Calculated properties

Q: What does r2SCAN give for a neutral vacancy on the C sublattice (site 2 of 3) in Hf$_{4}$MoC$_{5}$ (space group R$\bar{3}$m, #166) (30-atom cell)?
A: The mean outward shift of the defect site's first shell of neighbours is 0.093 Å and the largest shift of a host atom is 0.093 Å.

Task: estimate the r2SCAN result for a neutral vacancy on the Sc sublattice (site 3 of 3) in Sc$_{5}$PS$_{4}$ (space group Immm, #71) (30-atom cell).
Answer: mean outward shift of the defect site's first shell of neighbours 0.013 Å and largest shift of a host atom 0.053 Å

Task: estimate the r2SCAN+rVV10 result for a neutral Se vacancy (site 2 of 2) in Pt3SSe2Te3 (space group Cm) (27-atom cell).
Answer: mean outward shift of the defect site's first shell of neighbours 0.095 Å and largest shift of a host atom 0.232 Å

Task: estimate the r2SCAN result for a neutral vacancy on the Pd sublattice (next to 2 Cu, 6 In and 6 Pd) in Pd$_{6}$CuIn$_{5}$ (space group C2/m, #12) (24-atom cell).
Answer: mean outward shift of the defect site's first shell of neighbours -0.043 Å and largest shift of a host atom 0.298 Å

Q: What does r2SCAN+D3(BJ) give for a neutral vacancy on the Hf sublattice (site 3 of 4) in Hf$_{4}$SnS$_{7}$Se$_{3}$ (space group P3m1, #156) (45-atom cell)?
A: The mean outward shift of the defect site's first shell of neighbours is -0.216 Å and the largest shift of a host atom is 0.899 Å.

Task: estimate the r2SCAN result for a neutral N-on-Al antisite in AlBN2 (space group P3m1) (36-atom cell).
Answer: mean outward shift of the defect site's first shell of neighbours -0.080 Å and largest shift of a host atom 0.285 Å

Task: estimate the r2SCAN result for a neutral C vacancy in GeSi8C (space group Cm) (60-atom cell).
Answer: mean outward shift of the defect site's first shell of neighbours -0.106 Å and largest shift of a host atom 0.884 Å

Q: What does r2SCAN give for a neutral P-on-Cr antisite in CrPd$_{5}$P (space group P4/mmm, #123) (28-atom cell)?
A: The mean outward shift of the defect site's first shell of neighbours is -0.030 Å and the largest shift of a host atom is 0.159 Å.

Task: estimate the PBEsol result for a neutral vacancy on the Ga sublattice (site 6 of 6) in ordered In$_{0.25}$Ga$_{0.75}$Sb (space group R3m, #160) (48-atom cell).
Answer: mean outward shift of the defect site's first shell of neighbours -0.477 Å and largest shift of a host atom 1.821 Å

Task: estimate the HSE06 result for a neutral Nb-on-Ga antisite in GaNbO$_{4}$ (space group I4$_{1}$md, #109) (36-atom cell).
Answer: mean outward shift of the defect site's first shell of neighbours 0.030 Å and largest shift of a host atom 0.139 Å

Task: estimate the PBEsol result for a neutral As vacancy (site 4 of 5) in GaAl7P3As5 (space group Pm) (32-atom cell).
Answer: mean outward shift of the defect site's first shell of neighbours -0.224 Å and largest shift of a host atom 0.478 Å

Task: estimate the r2SCAN result for a neutral vacancy on the Pd sublattice in La$_{3}$Pd (space group Cmcm, #63) (24-atom cell).
Answer: mean outward shift of the defect site's first shell of neighbours -0.022 Å and largest shift of a host atom 0.110 Å

Task: estimate the PBEsol result for a neutral vacancy on the N sublattice (6-fold site) in LiSr$_{2}$Fe$_{2}$N$_{3}$ (space group C2/c, #15) (32-atom cell).
Answer: mean outward shift of the defect site's first shell of neighbours 0.007 Å and largest shift of a host atom 0.161 Å

Q: What does r2SCAN give for a neutral vacancy on the Cd sublattice (next to 3 S and 1 Se) in Cd$_{5}$ZnS$_{4}$Se$_{2}$ (space group Pmm2, #25) (24-atom cell)?
A: The mean outward shift of the defect site's first shell of neighbours is -0.081 Å and the largest shift of a host atom is 0.133 Å.

Q: What does HSE06 give for a neutral vacancy on the Zr sublattice in BaZrWN$_{4}$ (space group P2$_{1}$/m, #11) (28-atom cell)?
A: The mean outward shift of the defect site's first shell of neighbours is 0.322 Å and the largest shift of a host atom is 1.142 Å.

Task: estimate the r2SCAN result for a neutral S-on-Se antisite in CsAcSSe (space group R3m) (28-atom cell).
Answer: mean outward shift of the defect site's first shell of neighbours -0.038 Å and largest shift of a host atom 0.073 Å

Task: estimate the r2SCAN result for a neutral Al-on-Sr antisite in Sr$_{2}$Pt$_{4}$AlSi$_{3}$ (space group P$\bar{4}$m2, #115) (30-atom cell).
Answer: mean outward shift of the defect site's first shell of neighbours -0.017 Å and largest shift of a host atom 0.216 Å

Q: What does r2SCAN give for a neutral vacancy on the Au sublattice (12-fold site) in CaAu$_{6}$Ge$_{2}$ (space group P4/mmm, #123) (36-atom cell)?
A: The mean outward shift of the defect site's first shell of neighbours is -0.079 Å and the largest shift of a host atom is 0.124 Å.

Task: estimate the PBEsol result for a neutral Cd vacancy in CsGdCdSe3 (space group Cmcm) (36-atom cell).
Answer: mean outward shift of the defect site's first shell of neighbours -0.257 Å and largest shift of a host atom 0.326 Å

Task: estimate the r2SCAN+D3(BJ) result for a neutral S vacancy (site 3 of 4) in Hf2ZrTaS8 (space group P2/m) (24-atom cell).
Answer: mean outward shift of the defect site's first shell of neighbours 0.005 Å and largest shift of a host atom 0.021 Å

Q: What does r2SCAN give for a neutral vacancy on the Se sublattice (next to 3 Cd and 1 Mg) in MgCd$_{6}$ZnSe$_{8}$ (space group I$\bar{4}$m2, #119) (32-atom cell)?
A: The mean outward shift of the defect site's first shell of neighbours is -0.290 Å and the largest shift of a host atom is 0.798 Å.

Q: What does r2SCAN give for a neutral vacancy on the Pd sublattice (site 3 of 3) in Sr$_{2}$CaPd$_{4}$Sb$_{3}$ (space group P$\bar{4}$m2, #115) (30-atom cell)?
A: The mean outward shift of the defect site's first shell of neighbours is -0.095 Å and the largest shift of a host atom is 0.306 Å.

Task: estimate the r2SCAN result for a neutral Ag-on-Ga antisite (site 1 of 3) in Sr$_{3}$Ag$_{2}$Ga$_{7}$ (space group C2/m, #12) (36-atom cell).
Answer: mean outward shift of the defect site's first shell of neighbours -0.024 Å and largest shift of a host atom 0.058 Å

Task: estimate the r2SCAN result for a neutral Sc-on-Ba antisite in BaScB$_{2}$O$_{6}$ (space group R$\bar{3}$, #148) (40-atom cell).
Answer: mean outward shift of the defect site's first shell of neighbours -0.109 Å and largest shift of a host atom 0.622 Å

Task: estimate the r2SCAN result for a neutral vacancy on the Mg sublattice in Mg$_{2}$Ga$_{5}$ (space group I4/mmm, #139) (28-atom cell).
Answer: mean outward shift of the defect site's first shell of neighbours -0.071 Å and largest shift of a host atom 0.154 Å

Task: estimate the r2SCAN result for a neutral vacancy on the Y sublattice in Y$_{2}$Ni$_{4}$CuP$_{3}$ (space group P$\bar{4}$m2, #115) (40-atom cell).
Answer: mean outward shift of the defect site's first shell of neighbours -0.020 Å and largest shift of a host atom 0.102 Å

Q: What does r2SCAN give for a neutral vacancy on the Pt sublattice (site 4 of 4) in Nb$_{2}$Pt$_{9}$Au (space group P4/mmm, #123) (24-atom cell)?
A: The mean outward shift of the defect site's first shell of neighbours is -0.043 Å and the largest shift of a host atom is 0.151 Å.

Task: estimate the r2SCAN result for a neutral vacancy on the In sublattice (site 1 of 5) in In$_{5}$GaAs$_{6}$ (space group P3m1, #156) (36-atom cell).
Answer: mean outward shift of the defect site's first shell of neighbours -0.320 Å and largest shift of a host atom 0.339 Å

Q: What does r2SCAN give for a neutral vacancy on the Ru sublattice in Ba$_{2}$TiRuO$_{6}$ (space group P4/mmm, #123) (40-atom cell)?
A: The mean outward shift of the defect site's first shell of neighbours is 0.190 Å and the largest shift of a host atom is 0.208 Å.

Task: estimate the r2SCAN+D3(BJ) result for a neutral vacancy on the O sublattice in portlandite CaH$_{2}$O$_{2}$ (45-atom cell).
Answer: mean outward shift of the defect site's first shell of neighbours -0.941 Å and largest shift of a host atom 0.941 Å

Task: estimate the rVV10 result for a Vac_S (q = 0) center (site 1 of 4) in Nb2WVS8 (space group Pmm2) (24-atom simulation cell).
Answer: mean outward shift of the defect site's first shell of neighbours 0.155 Å and largest shift of a host atom 0.543 Å

Q: What does r2SCAN give for a neutral Se vacancy in Y2MnSe4 (space group Fd-3m) (28-atom cell)?
A: The mean outward shift of the defect site's first shell of neighbours is 0.575 Å and the largest shift of a host atom is 2.011 Å.